DFT results

## tetragonal (P42/nmc) Hf0.5Zr0.5O2 with Mg on 6.25% of the cation sites and Ta on 12.5% of the cation sites, stress-free, one quasi-random Hf13Zr13Ta4Mg2O64 cell
DFT-HSE06 results
remark: the same calculation in r2SCAN+rVV10 missed its lab check; the tetragonal cell is distorted, and is tetragonal only on average
mean static permittivity (at fixed strain): 58.3
lowest principal static permittivity (at fixed strain): 19.5
middle principal static permittivity (at fixed strain): 52.9
highest principal static permittivity (at fixed strain): 102.6

## Mg-doped, O-deficient Pca2_1 ZrO2 with Mg on 3.12% of cation sites and O vacancies on 1.56% (charge-compensating) plus 3.12% (uncompensated) of the O sites, zero pressure, one Zr31MgO61 SQS
DFT-HSE06 results
remark: not checked against measurements
mean static permittivity (at fixed strain): 26.3
mean optical permittivity: 4.94
static permittivity along the long axis a (at fixed strain): 21.4
static permittivity along b (at fixed strain): 27.4
static permittivity along the polar axis c (at fixed strain): 30.1